DFT results

- sinoite (Si2ON2), substitutional bismuth impurity at the silicon site (Bi_Si): DD-RSH-CAM dNN(Bi–N) at q = -3 2.21 Å, Δr(Bi) from the lattice site, q = -3 1.61 Å